| Formula | Symmetry | Case | Theory | Remark | Result |
|---|---|---|---|---|---|
| monoclinic HfO2 | P21/c | Ni on Hf's site, in its lowest form at each charge | DFT (r2SCAN) | not checked against measurements | relaxation volume (charge -2, Fermi level at the valence band top) 2.8 Å³; relaxation volume (charge -2, Fermi level at the conduction band bottom) 1.0 Å³ |
| anatase titanium(IV) oxide | I41/amd | point defect Sn_Ti, in its lowest form at each charge | DFT (r2SCAN) | not checked against measurements | relaxation volume (charge +1, Fermi level at the valence band top) 8.4 Å³; relaxation volume (charge +1, Fermi level at the conduction band bottom) 7.9 Å³ |
| 4H-carborundum | - | point defect Ru_Si, in its lowest form at each charge | hybrid DFT (HSE06) | not checked against measurements | relaxation volume (charge 0) 5.0 Å³; slope of the formation energy with tensile biaxial strain in the (001) plane (charge 0) -129 meV/%; slope of the formation energy with tensile strain under uniaxial stress along [100] (charge 0) -51 meV/% |
| θ-aluminum(III) oxide | C2/m | V_O–N_O center, in its lowest form at each charge | hybrid DFT (HSE06) | not checked against measurements | relaxation volume (charge +1, Fermi level at the valence band top) 3.4 Å³; relaxation volume (charge +1, Fermi level at the conduction band bottom) 10.6 Å³; slope of the formation energy with tensile biaxial strain in the (001) plane (charge +1, Fermi level at the valence band top) 2 meV/%; slope of the formation energy with tensile strain under uniaxial stress along [100] (charge +1, Fermi level at the valence band top) -5 meV/% |
| rock salt magnesium monoxide | - | B_Mg–B_Mg center, in its lowest form at each charge | DD-r2SCAN | not checked against measurements | relaxation volume (charge 0) 2.8 Å³; slope of the formation energy with tensile biaxial strain in the (001) plane (charge 0, minimum over orientations) -51 meV/%; slope of the formation energy with tensile biaxial strain in the (001) plane (charge 0, maximum over orientations) -39 meV/%; slope of the formation energy with tensile strain under uniaxial stress along [110] (charge 0, minimum over orientations) -127 meV/%; slope of the formation energy with tensile strain under uniaxial stress along [110] (charge 0, maximum over orientations) 90 meV/% |
| baddeleyite (zirconium(IV) oxide) | - | point defect Ti_i, in the lowest form on its migration path | DFT (PBEsol) | a rival form or path lies close; not checked against measurements | relaxation volume (charge +4, Fermi level at the valence band top) 9.8 Å³; relaxation volume (charge +4, Fermi level at the conduction band bottom) 13.6 Å³ |
| indium gallium zinc oxide | P2/m | F_i–F_i center, with its cations ordered, in its lowest form at each charge | DD-r2SCAN | not checked against measurements | relaxation volume (charge 0) 17.2 Å³; slope of the formation energy with tensile biaxial strain in the (001) plane (charge 0) -327 meV/%; slope of the formation energy with tensile strain under uniaxial stress along [100] (charge 0) -48 meV/% |
| hexagonal gallium mononitride | - | V_N–O_N center, in its lowest form at each charge | hybrid DFT (HSE06) | not checked against measurements | relaxation volume (charge +1, Fermi level at the valence band top) -0.7 Å³; relaxation volume (charge +1, Fermi level at the conduction band bottom) 5.4 Å³; slope of the formation energy with tensile biaxial strain in the (001) plane (charge +1, Fermi level at the valence band top) 10 meV/%; slope of the formation energy with tensile strain under uniaxial stress along [100] (charge +1, Fermi level at the valence band top, minimum over orientations) -14 meV/%; slope of the formation energy with tensile strain under uniaxial stress along [100] (charge +1, Fermi level at the valence band top, maximum over orientations) 38 meV/% |
| scandium trialuminide | Pm-3m | point defect Ni_Al | DFT (r2SCAN) | - | relaxation volume (216-site supercell) -6.2 Å³; distance from the defect atom to the nearest Al atom 2.77 Å; Bader charge of the Ni defect atom -1.17 e |
| copper | Fm-3m | point defect Mo_Cu | DFT (r2SCAN) | the same calculation in PBEsol missed its lab check | relaxation volume 5.7 Å³; slope of the formation energy with tensile biaxial strain in the (111) plane -74 meV/%; slope of the formation energy with tensile strain under uniaxial stress along [100] -10 meV/% |
| carbon | Fd-3m | point defect V_C, in its lowest form at each charge | DD-r2SCAN | - | relaxation volume (charge +1, Fermi level at the valence band top) 0.8 Å³; relaxation volume (charge +1, Fermi level at the conduction band bottom) 1.6 Å³; slope of the formation energy with tensile biaxial strain in the (001) plane (charge +1, Fermi level at the valence band top, minimum over orientations) -75 meV/%; slope of the formation energy with tensile biaxial strain in the (001) plane (charge +1, Fermi level at the valence band top, maximum over orientations) -23 meV/%; slope of the formation energy with tensile strain under uniaxial stress along [110] (charge +1, Fermi level at the valence band top, minimum over orientations) -76 meV/%; slope of the formation energy with tensile strain under uniaxial stress along [110] (charge +1, Fermi level at the valence band top, maximum over orientations) 2 meV/% |
| beta-Si3N4 | P63/m | Hf on Si's site, in its lowest form at each charge | DFT (r2SCAN) | not checked against measurements | relaxation volume (charge 0) 12.2 Å³; slope of the formation energy with tensile biaxial strain in the (001) plane (charge 0) -250 meV/%; slope of the formation energy with tensile strain under uniaxial stress along [100] (charge 0, minimum over orientations) -122 meV/%; slope of the formation energy with tensile strain under uniaxial stress along [100] (charge 0, maximum over orientations) -47 meV/% |
| A-type lanthanum sesquioxide | - | point defect Co_La, in its lowest form at each charge | DD-r2SCAN | not checked against measurements | relaxation volume (charge 0) -3.5 Å³ |
| diamond cubic elemental silicon | - | N_i–C_Si center, in its lowest form at each charge | DD-r2SCAN | - | relaxation volume (charge +1, Fermi level at the valence band top) -18.2 Å³; relaxation volume (charge +1, Fermi level at the conduction band bottom) -20.9 Å³; slope of the formation energy with tensile biaxial strain in the (001) plane (charge +1, Fermi level at the valence band top, minimum over orientations) 48 meV/%; slope of the formation energy with tensile biaxial strain in the (001) plane (charge +1, Fermi level at the valence band top, maximum over orientations) 330 meV/%; slope of the formation energy with tensile strain under uniaxial stress along [110] (charge +1, Fermi level at the valence band top, minimum over orientations) 10 meV/%; slope of the formation energy with tensile strain under uniaxial stress along [110] (charge +1, Fermi level at the valence band top, maximum over orientations) 223 meV/% |
| 2H-aluminium nitride | - | V_Al–Ge_Al center, in its lowest form at each charge | DFT (r2SCAN) | not checked against measurements | relaxation volume (charge -1, Fermi level at the valence band top) 3.8 Å³; relaxation volume (charge -1, Fermi level at the conduction band bottom) -3.0 Å³; slope of the formation energy with tensile biaxial strain in the (001) plane (charge -1, Fermi level at the valence band top) -240 meV/%; slope of the formation energy with tensile strain under uniaxial stress along [100] (charge -1, Fermi level at the valence band top, minimum over orientations) -89 meV/%; slope of the formation energy with tensile strain under uniaxial stress along [100] (charge -1, Fermi level at the valence band top, maximum over orientations) -84 meV/% |
| Ni | Fm-3m | Co on Ni's site | RPBE | this method missed its lab check | relaxation volume 0.0 Å³; slope of the formation energy with tensile biaxial strain in the (111) plane 0 meV/%; slope of the formation energy with tensile strain under uniaxial stress along [100] 0 meV/% |